Calculated properties

- amorphous Al2O3 with 7.2 OH per nm², reaction O-H* + MoO2Cl2 → O-MoO2Cl* + HCl at a full inhibitor layer of phenol (bound by phenol + OH* → C6H5O* + H2O; 3.6 per nm²), less one molecule per cell,, 1.11 nm² cell: HSE06-D3(BJ)//r2SCAN+rVV10 (remark: not checked against measurements; one patch of a glass that a learned potential made; the slab has a lower form) transition-state level, with the zero of energy at the separated reactants -0.06 eV, transition-state energy relative to the adsorbed state 1.09 eV, reaction energy to the adsorbed products, relative to the separated reactants -0.48 eV, reaction energy between isolated reactants and isolated products -0.13 eV
- Cu2O(100) with 5.6 bridging OH per 100 Å² (model for the native oxide on copper), reaction C3H9OSi* + H2 → C3H10OSi + H* at a full inhibitor layer of (dimethylamino)trimethylsilane (bound by SiMe3(NMe2) + H* → SiC3H9* + C2H7N; 2.8 per nm²), 1.43 nm² cell: optB88-vdW//r2SCAN+rVV10 (remark: r2SCAN+rVV10 missed its lab check on layers' densities and losses; a higher saddle may lie on the way) transition-state level, with the zero of energy at the separated reactants 0.91 eV, largest on-path barrier, referenced to a local minimum along the path 0.63 eV